When zirconium-doped tetragonal HfO2 (P42/nmc) at 75% cation substitution, dopants stacked in consecutive adjacent cation planes normal to the polar structure's c axis (Zr24Hf8O64 supercell, cell shape and volume relaxed to zero stress) is calculated with HSE06 on r2SCAN+rVV10 geometries, the computed Eg (counting any defect levels) is 5.8 eV.
We ran HSE06-D3//r2SCAN+rVV10 on adsorbed B2H6 on a dried amorphous SiO2 surface having strained, exposed Si atoms and 1.4 free OH groups per nm² (associative (non-dissociative) adsorption at 0.69 nm⁻²) (remark: the same calculation in r2SCAN+rVV10 missed its lab check; one small patch, and a learned potential made the glass; the surface is metastable, as it has a lower form) and found that its adsorption energy, negative when adsorption is favourable is -0.45 eV.
We ran CCSD(T)//ωB97X-D3(BJ) on the electron-impact fragmentation of SO2 gas into the cation SO⁺ and the atomic anion O⁻ (remark: not checked against measurements) and found that its thermodynamic threshold energy at 0 K is 14.38 eV.
When the reaction CH3CHCH2* → CH2CHCH2* + H* on Co/Si-terminated CoSi(100) is calculated with rev-vdW-DF2, the length of the breaking C-H bond in the transition state is 1.58 angstrom, the imaginary frequency of the transition state (magnitude, rigid slab) is 819 1/cm, the net charge on the adsorbate at the saddle point (Bader partitioning) is -0.70 e and the ΔE_ZPE‡ for the forward reaction is -0.13 eV.
We ran PBE0-D3(BJ)//ωB97X-D3(BJ) on gaseous Cu(OH)2⁺ (triplet, cation of: dihydroxocopper) (remark: the singlet is spin-contaminated, so the true gap is probably about twice this) and found that its singlet energy relative to the triplet (without ZPE) is 0.10 eV.
When gaseous ZnMe(SH) (name: methyl(sulfanyl)zinc) is calculated with ωB97M-V//ωB97X-D3(BJ), the Zn 4s component of the MO hosting the attached electron after geometry relaxation of the anion is 43 %, the C 2p component of the MO hosting the attached electron after geometry relaxation of the anion is 10 %, the S 3p component of the MO hosting the attached electron after geometry relaxation of the anion is 10 %, the C 2s component of the MO hosting the attached electron after geometry relaxation of the anion is 4 %, the fraction of the relaxed anion's excess-electron orbital outside the occupied free-atom shells is 32 % and the rms radius of the added electron's orbital at the anion equilibrium geometry is 2.5 angstrom.
When tetragonal (P42/nmc) Hf0.5Zr0.5O2 with Ce on 18.8% of the cation sites (stress-free, one quasi-random Hf13Zr13Ce6O64 cell) is calculated with DFT (r2SCAN) (remark: not checked against measurements; the tetragonal cell is distorted, and is tetragonal only on average), the ε∞ (mean) is 5.33.
We ran DFT (r2SCAN) on near-interfacial V_O defect with one N atom added, a-HfO2 on a-InGa3Zn2O8 (at a depth of 2.0 Å in amorphous HfO2 from interface 1) (remark: one site in one model; a metastable level in HSE06; the same calculation in HSE06 missed its lab check) and found that its E(0/-1) − EV, with EV of amorphous InGa3Zn2O8 is 1.35 eV.